Computed values

Compound, Symmetry, Case, Functional, Result
Sc2CuGe2, C2/m, "(010) surface, 8.1 Å film", r2SCAN, density of states N(E) averaged over approximately EF ± 0.2 eV 0.712 states/eV per atom
FeRhPdZn, F-43m, "(110) surface, 4.2 Å film", r2SCAN, density of states N(E) averaged over approximately EF ± 0.2 eV 0.524 states/eV per atom; spin polarization ratio near the Fermi energy -42.85 %; highest spin magnetic moment among all atomic sites 3.499 Bohr magnetons
TaNbSn(1 1 0) surface, I4mm, 12.4-Å-thick slab, HSEsol, density of states N(E) averaged over approximately EF ± 0.2 eV 0.585 states/eV per atom
TiNbMnRu, -, "thin (110)-oriented layer, around 9 angstroms thick, outermost manganese swapped out for nickel", HSE06, density of states N(E) averaged over approximately EF ± 0.2 eV 0.372 states/eV per atom
Ti3InN, C2/m, -, SCAN+rVV10, density of states N(E) averaged over approximately EF ± 0.2 eV 0.626 states/eV per atom
KNaCd2Sb2, P-3m1, -, LDA, density of states N(E) averaged over approximately EF ± 0.2 eV 0.052 states/eV per atom
Y6AlSb2(10-10) surface, P-62m, 14.1-Å-thick slab, PBEsol, density of states N(E) averaged over approximately EF ± 0.2 eV 1.406 states/eV per atom
Sc5GeTe4, I4/m, "(110) surface, 12.9 Å film", LDA, density of states N(E) averaged over approximately EF ± 0.2 eV 0.682 states/eV per atom
RuRh2NiAl4(1 1 0) surface, P4mm, 10.5-Å-thick slab, r2SCAN+rVV10, density of states N(E) averaged over approximately EF ± 0.2 eV 0.360 states/eV per atom
TaNb2C2, R-3m, "(11-20) surface, 7.8 Å film", HSEsol+SOC, density of states N(E) averaged over approximately EF ± 0.2 eV 0.459 states/eV per atom
In2Se, P63/mmc, "(0001) surface, 11.3 Å film", r2SCAN+SOC, density of states N(E) averaged over approximately EF ± 0.2 eV 0.270 states/eV per atom
VO, P4/nmm, -, WC, density of states N(E) averaged over approximately EF ± 0.2 eV 0.738 states/eV per atom; ⟨vF⟩ 3.501 10⁵ m/s
VNi5(1 1 0) surface, C2/m, 6.3-Å-thick slab, r2SCAN, density of states N(E) averaged over approximately EF ± 0.2 eV 1.048 states/eV per atom
Nb2CSb(11-20) surface, R-3m, 8.2-Å-thick slab, r2SCAN+SOC, density of states N(E) averaged over approximately EF ± 0.2 eV 0.701 states/eV per atom
CoGa2(1 0 0) surface, I4/mmm, 5.9-Å-thick slab, WC, density of states N(E) averaged over approximately EF ± 0.2 eV 0.641 states/eV per atom
ErFe2Si2, I4/mmm, -, PBEsol, density of states N(E) averaged over approximately EF ± 0.2 eV 2.138 states/eV per atom; spin polarization ratio near the Fermi energy -74.93 %; highest spin magnetic moment among all atomic sites 2.634 Bohr magnetons
Ba2TaS2Se2, I4/mmm, "(100) surface, 9.5 Å film", HSEsol, density of states N(E) averaged over approximately EF ± 0.2 eV 0.215 states/eV per atom
half-Heusler TmPtSb(1 1 0) surface, -, 4.6-Å-thick slab, r2SCAN, density of states N(E) averaged over approximately EF ± 0.2 eV 1.333 states/eV per atom; spin polarization ratio near the Fermi energy -64.04 %; highest spin magnetic moment among all atomic sites 1.591 Bohr magnetons
Fe3As, P63/mmc, -, BEEF-vdW, density of states N(E) averaged over approximately EF ± 0.2 eV 0.579 states/eV per atom; spin polarization ratio near the Fermi energy -12.51 %; highest spin magnetic moment among all atomic sites 2.510 Bohr magnetons
Au3Ag, P63/mmc, -, HSE06, density of states N(E) averaged over approximately EF ± 0.2 eV 0.265 states/eV per atom
Au3Cu, Pmmm, "(110) surface, 6.1 Å film", r2SCAN, density of states N(E) averaged over approximately EF ± 0.2 eV 0.361 states/eV per atom
MgAu4CuAl2, R-3m, "(10-10) surface, 3.9 Å film", HSE12, density of states N(E) averaged over approximately EF ± 0.2 eV 0.241 states/eV per atom
Ti2Te(1 0 1) surface, I4/mmm, 13.0-Å-thick slab, PBEsol, density of states N(E) averaged over approximately EF ± 0.2 eV 1.320 states/eV per atom
Ir2Cu3(10-11) surface, R-3m, 9.2-Å-thick slab, LDA, density of states N(E) averaged over approximately EF ± 0.2 eV 0.851 states/eV per atom